Compound, Symmetry, System, Method, Remark, Surface energy γ [J m⁻²], measured
In6 Mg1 Sn2, P-3m1, "(11-20) surface, 7.8 Å slab", hybrid DFT (HSE06), doubtful: it includes the strain energy of another functional's geometry, 0.32, -
iron (Fe), Fm-3m, "(001) surface, 3.4 Å slab", PET-OMat-S (machine-learned potential), -, 2.37, "Fe (δ, Im-3m): mean surface energy = 1.91 J/m² (at melting point, in argon, zero creep)"